Computed values

We ran optB86b-vdW on r2SCAN geometries on Pt on Al's site in Ru2Al3 in I4/mmm (the lowest of the inequivalent sites, rich limits set by the pure elements or spontaneous vacancies, ignoring other compounds) (remark: not checked against measurements) and found that its defect formation energy of dissolved Pt, Ru-rich chemical potentials, bulk Pt reference is 0.24 eV and its defect formation energy of dissolved Pt, Al-rich chemical potentials, bulk Pt reference is 1.36 eV.